Calculated properties

* gas-phase dissociative ionization e⁻ + Ir(Me-amd)2 → Ir(Me-amd) + Me-amd⁺ (rearranged) + 2 e⁻, Me-amd: N,N'-dimethylacetamidinato: B2GP-PLYP-D3(BJ)//ωB97X-D3(BJ) (remark: not checked against measurements) thermochemical threshold energy at 0 K 13.24 eV
* gas-phase dissociative ionization e⁻ + Zr(vinyl)(OMe)3 → Zr(vinyl)(OMe)2⁺ + OCH3 + 2 e⁻: ωB97M-V//ωB97X-D3(BJ) (remark: not checked against measurements) thermochemical threshold energy at 0 K 10.62 eV